underdense amorphous InGaZnO4 of density 5.53 g/cm³, Ga atom (bonded to 4 O; 3.32 Å from the defect) at an O vacancy (charge +2; the missing O was bonded to 1 In, 1 Ga and 1 Zn; nearest metals Ga at 2.0 Å, Zn at 2.1 Å, In at 2.3 Å, Ga at 2.6 Å and Ga at 3.3 Å); HSE06 on r2SCAN geometries (remark: such values missed their lab check; a learned potential made the glass; includes a lasting rearrangement of the glass); C_Q (e²qQ/h) of ⁷¹Ga 27.0 MHz